Computed values

Task: estimate the r2SCAN result for Ta2NiPt9 (space group P4/mmm).
Answer: net magnetization 0.00 μ_B/atom